Fr3OI (space group P63/mmc) by GGA-PBEsol -> lowest zone-center optical phonon frequency (negative if imaginary) 21.43 1/cm, mean electronic dielectric constant ε_∞ 4.035, static refractive index n(0) averaged over directions 2.009
BaFeTeO6 (space group P312) by AM05 -> computed largest E_g near the Fermi energy 0.480 eV, computed energy separation between the highest filled and lowest empty states 0.000 eV
AuCoO2(11-20) slab (space group R-3m), 7.2 Å slab by r²SCAN -> surface energy 1.37 J m⁻²
AuCoF6 (space group P-1), 2D sheet, 2L by HSE -> maximum site-projected spin moment 3.150 μB
TiMoAl4(1 1 0) slab (space group Imma), 8.2 Å slab by HSE -> computed band gap E_g 0.00 eV
TaMo2S3Se3 (space group Cm), neutral Se interstitial, 27-atom cell by rVV10 -> DOS within ~0.4 eV of E_F 0.266 states/eV per atom
La3Se2S (space group P-3m1), oxygen-on-sulfur substitution, 1 of 4 replaced by vdW-DF3-opt1 -> DOS within ~0.4 eV of E_F 0.614 states/eV per atom
YScGa2N4 (space group P2/m), neutral F interstitial, 32-atom cell, from the pure elements by BLYP (remark: doubtful: it includes the strain energy of another functional's geometry) -> E_f 0.28 eV
Al12GeP7As2Sb2 (space group P1), middle impurity pair by r²SCAN -> computed largest E_g near the Fermi energy 0.876 eV, computed energy separation between the highest filled and lowest empty states 0.000 eV
In2AlPAs2 (space group P3m1), silicon-on-arsenic substitution (site 3 of 4), 1 of 16 replaced by DFT-LDA (remark: doubtful: the moment doesn't fit the electron count, so bands are partly filled on this k-mesh) -> total magnetization of the cell 0.502 μB, maximum site-projected spin moment 0.153 μB
HfTiRu6C (space group F-43m) by vdW-DF-cx -> DOS within ~0.4 eV of E_F 1.028 states/eV per atom
Ni3CuO (space group Pm-3m), neutral nickel-on-copper antisite, supercell size: 40 atoms, reference: pure elements by r²SCAN (remark: doubtful) -> E_f 0.39 eV